* SiH3 on F-precovered Mo(110) (7.1 F/nm²), supercell area of 1.12 nm²: rev-vdW-DF2 (remark: this method missed its lab check on clean surfaces; the layer rearranges into a higher form than its reference, and a lower one may exist; an adsorbed state may be short-lived) E_f (vs. SiH4(g), H2(g)) -1.59 eV, weakening of adsorption relative to the clean surface (positive if weaker) 0.52 eV
* adsorbed SiHCl on Ru(0001): r²SCAN+rVV10//rev-vdW-DF2 (remark: the same calculation in rev-vdW-DF2 missed its lab check; some starts fell apart, so it may be short-lived) reaction energy to form it from the gases SiH4, HCl and H2 -3.18 eV
* adsorbed CCH2CH2C on Ir(111): rev-vdW-DF2 (remark: this method missed its lab check) E_f (vs. CH4(g), H2(g)) 2.62 eV
* adsorbed CH2C(O)CH2O on Cu(111): RPBE//rev-vdW-DF2 (remark: the same calculation in rev-vdW-DF2 missed its lab check) reaction energy to form it from the gases CH4, H2O and H2 5.88 eV
* chlorine substituting for oxygen in amorphous indium zinc oxide with In:Zn = 1:3, O site with initial bond lengths O–Zn 1.97, 1.99, 2.06 Å and O–In 2.22 Å, Fermi level at the CBM, chemical potentials from ½Cl2 and ½O2: DD-PBE0 (remark: a learned potential made the glass; not checked against measurements; one site in one model) E^f (q = +1) 1.43 eV, E^f (q = -1) 3.81 eV
* interstitial H2 molecule in a-InGaZnO of composition In:Ga:Zn = 1:4:1, averaged over sites adjacent to voids, E_F at the CBM, relative to H2 gas: HSE (remark: a learned potential made the glass; not checked against measurements) defect formation energy ΔE_f (charge state 0, H2 not dissociated) 0.30 eV
* F on O's site in amorphous In-Zn oxide (In:Zn = 1:2), at an O site originally bonded to Zn at 1.86 Å, Zn at 1.90 Å, Zn at 1.90 Å, Fermi level at the conduction band minimum, against ½F2 and ½O2: r²SCAN (remark: a learned potential made the glass; not checked against measurements; one site in one model; in a larger cell the conduction band may take its electrons) E^f (q = -1) 1.23 eV
* chlorine interstitial (Cl_i) in a-In-Ga-Zn-O with In:Ga:Zn = 1:1:2, at a site where it rests at charge -1 as a chloride ion, with Cl bonded to In at 2.59 Å, Zn at 2.71 Å, In at 2.90 Å, Fermi level at the conduction band minimum, against ½Cl2: r²SCAN (remark: a learned potential made the glass; not checked against measurements; one site in one model) E^f (q = -1) -1.39 eV
* interstitial O in amorphous In-Ga oxide (In:Ga = 1:1), at a site where it rests at charge 0 as a peroxide ion, with O bonded to Ga at 1.90 Å, In at 2.43 Å, and O bonded to In at 2.12 Å, In at 2.14 Å, Fermi level at the conduction band minimum, against ½O2: HISS (remark: a learned potential made the glass; not checked against measurements, and a related check on crystals missed; one site in one model) E^f (q = 0) 0.92 eV, E^f (q = -2) -1.21 eV
* PH2 adsorbed on Rh(211): r²SCAN+rVV10//rev-vdW-DF2 (remark: the same calculation in rev-vdW-DF2 missed its lab check; some starts fell apart, so it may be short-lived; the slab's lower magnetic state isn't used) E_f (vs. PH3(g), H2(g)) -2.35 eV
* interstitial water molecule (undissociated or as an OH pair) in a-InGaZnO4, at a site beside a void where it rests at charge 0 as two hydroxyls, with O bonded to In at 2.15 Å, In at 2.25 Å, Ga at 2.27 Å, and O bonded to Zn at 2.05 Å, Zn at 2.12 Å, In at 2.38 Å, Fermi level at the conduction band minimum, against water vapour: HSE (remark: a learned potential made the glass; not checked against measurements, and a related check on crystals missed; without dispersion; one site in one model) E^f (q = 0) -0.28 eV
* CH3CH(CH3)NC(CH3)N* on Al-terminated θ-CuAl2(001): r²SCAN+rVV10//rev-vdW-DF2 (remark: the same calculation in rev-vdW-DF2 missed its lab check) reaction energy to form it from the gases CH4, NH3 and H2 2.95 eV
* Ta(NH3)Cl2* on the N-terminated ε-TaN(10-11) surface: optB88-vdW//rev-vdW-DF2 (remark: the same calculation in rev-vdW-DF2 missed its lab check) formation energy relative to Ta(s), HCl(g), NH3(g) and H2(g) -5.02 eV
* interstitial O in amorphous In-Zn-O with an In/Zn atomic ratio of 5/1, site geometry at q = 0: peroxide, O(1)–In 2.12, 2.19 Å, O(2)–In 2.18, 2.42 Å, E_F = E_C, ½O2 reference: HISS (remark: a learned potential made the glass; not checked against measurements, and a related check on crystals missed; one site in one model) E^f (q = 0) 0.59 eV, E^f (q = -2) -0.54 eV
* W((CH3)3CN)(ads) on W(110): RPBE//rev-vdW-DF2 (remark: the same calculation in rev-vdW-DF2 missed its lab check; a bond is so stretched that an adsorbate may be little more than its pieces; a ligand is bound by another atom than usual) formation energy relative to W(s), CH4(g), NH3(g) and H2(g) 3.91 eV
* fluorine interstitial (F_i) in a-In-Ga-Zn-O with In:Ga:Zn = 10:1:1, site of a threefold-coordinated fluoride anion at charge -1, F–In distances of 2.19, 2.28 and 2.32 Å, Fermi energy at the conduction band edge, with respect to ½F2: HSE06 (relaxed in HSE06) (remark: a learned potential made the glass; not checked against measurements; one site in one model) E^f (q = -1) -2.33 eV